DFT results

Task: estimate the r2SCAN+rVV10 result for a top La atom (originally bonded to 9 F) carrying 2 NH2 (the surface has 2 F fewer) on LaF3(0001) (1.33 nm² cell) (remark: a state may be metastable).
Answer: Bader charge of the La atom 2.31 e, sum of the Bader charges of the ligands -1.34 e, Δz(La), outward positive 0.06 Å, minimum La-surface bond length 2.39 Å and number of bonds anchoring the lanthanum atom to the surface that remain 7